DFT results

## freestanding (001)-oriented antipolar Pbca ZrO2 thin film with a thickness of 6 cation layers, orientation indexed to a 10.1 × 5.3 × 5.1 Å cell, clean slab, 1 substitutional Ti at Zr sites in each 53 Å² lateral cell, dopants in cation layer 1 from the surface
r2SCAN+rVV10 results
remark: not checked against measurements
solution energy E_sol referenced to rutile-phase TiO2 and monoclinic ZrO2: -0.407 eV per Ti
change in the vacuum level difference across the slab relative to the undoped slab (surface closer to the dopants minus surface farther away): 0.19 eV